Simulation summary

MgYIn2O in P4/mmm by r²SCAN (remark: doubtful: the cell and its end members may not have kept one structure) -> ΔH_mix relative to MgY3O (Pm-3m) and MgIn3O (Pm-3m) -303.0 meV per atom